Computed values

| formula | case | method | remark | result |
|---|---|---|---|---|
| O2 on the bare ruthenium (0001) surface | not dissociated, surface concentration 0.99E14 cm-2 | r2SCAN+rVV10 | a lower site may have been missed; at best metastable, as a reacted form is lower in r2SCAN+rVV10 | total Bader charge summed over the adsorbate atoms, net of nuclear charge -0.94 e; work function change upon adsorption 0.24 eV; absolute value of the Hirshfeld magnetic moment on the adsorbate 0.00 μ_B |
| isolated neutral Ru–La atom pair | lowest-energy state found, zero impact parameter, as a function of c.m. collision energy | scalar-relativistic LDA | not checked against measurements | internuclear separation at closest approach for E = 1000 eV 0.713 angstrom; internuclear separation at closest approach for E = 3000 eV 0.518 angstrom |
| *CH3CH2OH + *O → *CH3CH2O + *OH on Mo(110) | - | RPBE//rev-vdW-DF2 | - | activation energy relative to the separately adsorbed reactants 0.28 eV |
| gaseous GeMe2F2 | name: difluorodimethylgermane | ωB97M-V without VV10//ωB97X-D3(BJ) | not checked against measurements | static isotropic electronic polarizability α_iso 8.02 Å³ |